Simulation summary

Cs8I3Br4 (C2/m, No. 12); r2SCAN+rVV10; effective hole mass along a direction tilted 2° from the normal to the a–b plane: 3.2 m_0; effective mass of holes in the plane normal to that direction: 2.9 m_0
Ba2YbTaO6 (R-3, No. 148); r²SCAN; hole effective mass in the ab plane: 4.5 m_0; hole effective mass along [001]: 2.9 m_0
SrF3 (Cmcm, No. 63); r²SCAN; hole mass along the b-axis: 6.2 m_0; hole effective mass along [001]: 7.7 m_0; hole eff. mass (a direction): 20 m_0
RbOsV2O8 (P-1); r²SCAN; effective mass of holes at 15° to the ac-plane normal: 2.0 m_0; m_h at 14° to [100]: 6.8 m_0
Sc2RhPuO8 (Cmmm, No. 65); r²SCAN; hole effective mass along [001]: 3.9 m_0; hole eff. mass (a direction): 6.3 m_0; hole mass along the b-axis: 13 m_0
Co3Cr3Te2O16 (Cm); r2SCAN+U; hole mass along the b-axis: 1.2 m_0; hole eff. mass (a direction): 2.8 m_0
BaBiF6 (P42/mcm, No. 132); r²SCAN; hole effective mass in the ab plane: 24 m_0; hole effective mass along [001]: 39 m_0
Cs2NiI4 (P4/mmm, No. 123); r2SCAN+U+rVV10; hole effective mass in the ab plane: 1.2 m_0